Computed values

Crystal & Space group & Case & Functional & Remark & Work function [eV] \\
\hline
Sn$_{4}$BiTe$_{5}$(110) surface & I4/m, No. 87 & thickness t = 7.0 Å & r2SCAN+SOC & doubtful & 4.0 \\
MgHf$_{2}$Ir$_{3}$(101) surface & P4/mmm, No. 123 & thickness t = 9.0 Å & HSEsol & - & 3.6 \\
IrRhCoCu(11$\bar{2}$0) surface & P3m1, No. 156 & thickness t = 6.6 Å & HSE06 & doubtful & 4.4 \\
SrMgZn(101) surface & P4/nmm, No. 129 & thickness t = 7.9 Å & PBEsol+D3(BJ) & - & 3.4 \\
Ti$_{4}$Ni$_{2}$P$_{3}$(010) surface & Amm2, No. 38 & thickness t = 5.4 Å & r2SCAN & - & 3.7 \\
Nb$_{4}$Mo$_{3}$Ru$_{2}$(0001) surface & P$\bar{3}$m1, No. 164 & thickness t = 8.2 Å & PBEsol & - & 4.1 \\
Pt7Pd2 & P-31m & (0001) surface, 13.5 Å film & r2SCAN+rVV10 & - & 5.8 \\
Sc2MnGe2 & P4/mbm & (100) surface, 6.5 Å film & r2SCAN & not the ground state & 3.3 \\
HfTiCu(001) surface & P4/nmm, No. 129 & thickness t = 10.6 Å & r2SCAN & - & 4.1 \\
La$_{3}$Bi$_{2}$S(11$\bar{2}$0) surface & P$\bar{3}$m1, No. 164 & thickness t = 4.5 Å & PBEsol & - & 3.1 \\
La$_{5}$Sn$_{2}$Ge(010) surface & Pbam, No. 55 & thickness t = 6.3 Å & mBEEF & - & 2.5 \\
Ca5LaN4 & C2/m & (100) surface, 22.7 Å film & HSE06 & - & 3.1 \\